Crystal & Symmetry & System & Theory & Result \\
\hline
tungsten(IV) sulfide & P6$_{3}$/mmc & +1.2% biaxial strain in the (0001) plane & r2SCAN+D3(BJ)-ATM & min. optical phonon freq. at Γ (imag. as negative) 23.32 cm^-1 \\
As$_{8}$Ga$_{7}$Sb & Pm & - & MACE-MPA-0 (machine-learned potential) & bulk modulus B$_{0}$ 51 GPa \\
F$_{3}$Ga$_{4}$N$_{3}$ & C2 & - & PBE & unit-cell parameter a 9.830 Å; cell parameter along the b axis 4.884 Å; c-axis length 5.449 Å; mass per unit volume 5.582 g cm⁻³; mean nearest-neighbor separation 1.969 Å; interaxial angle β in the conventional cell 120.7 degrees \\
AgAlSb$_{2}$Te$_{5}$ & P3m1 & - & rev-vdW-DF2 & average volume per atom 28.8 Å3/atom \\